DFT results

Q: What does ωB97X-D3(BJ) give for the transition state of the gas-phase silylation MnCp2 + SiH4 → Mn(SiH3)Cp + CpH (sextet path)?
A: The Mn-C distance (breaking bond) is 2.45 Å, the Mn-C Mayer bond order (breaking bond) is 0.81, the H-Si distance (breaking bond) is 1.90 Å, the H-Si Mayer bond order (breaking bond) is 0.43, the Mn-Si distance (forming bond) is 2.64 Å and the Mn-Si Mayer bond order (forming bond) is 0.52.